DFT results

| Compound | Theory | Remark | Electron barrier [eV] | Hole barrier [eV] |
|---|---|---|---|---|
| ScAs on AlGaSb2(001) | r2SCAN with HSE06 band edges | this method failed a lab check: a barrier's change between two contacts on one III–V crystal; this method failed a lab check: a barrier's change between two nitrides or other such compounds on Si or Ge | 0.293 | 0.555 |
| Ti₂AlN(0001) [P6₃/mmc] deposited on ThO₂(111) [Fm-3m] | r2SCAN+rVV10 with HSE06 band edges | this method failed a lab check: a barrier's change between two metals on one substrate | 1.10 | 4.93 |